IrCoGe4 (No. 123), (101) surface plane, 13.3 Å film; BLYP; workfunction: 4.21 eV
Zr2AlSi2, slab cut parallel to the (100) plane, about 8 Å thick (on the ordered crystal's own axes); HSE06; workfunction: 4.25 eV
Sr2PtSn6 (No. 164), (0001) surface plane, 12.0 Å film; PBEsol (remark: doubtful: the cells may differ in a second way, such as a distortion that only some of them made, so their differences needn't come from the stated change); workfunction: 4.38 eV
Ni2AuCuSn4 (P-3m1), (10-10) surface, 3.5 Å film; r2SCAN; workfunction: 4.47 eV
Heusler HfNi2Sn, (110) surface plane, 11.0 Å film; HSE06; workfunction: 4.17 eV
AuCu2SiS4 (No. 121), (100) surface plane, 13.4 Å film; HSE06; workfunction: 6.55 eV
CaRh2Si2 (No. 139), (100) surface plane, 6.1 Å film; PBEsol; workfunction: 4.29 eV
BaSr4Zn (No. 123), (110) surface plane, 8.5 Å film; PBEsol; workfunction: 2.58 eV
Ag4Zn5Al (No. 123), (110) surface plane, 3.9 Å film; r2SCAN; workfunction: 4.33 eV
YNiCuSi2 (No. 119), (100) surface plane, 7.9 Å film; r2SCAN; workfunction: 4.18 eV
Zr3RhN, slab cut parallel to the (110) plane, about 9 Å thick (on the ordered crystal's own axes), with Sn for the outermost Zr; r2SCAN; workfunction: 4.28 eV
Ag2Cu7 (No. 139), (110) surface plane, 7.7 Å film; LDA; workfunction: 4.92 eV